We ran DFT (PBEsol) on the (100) surface of ordered Sr0.2Ca0.8S (C2/m) (11.6 Å slab) and found that its ionisation energy is 4.50 eV.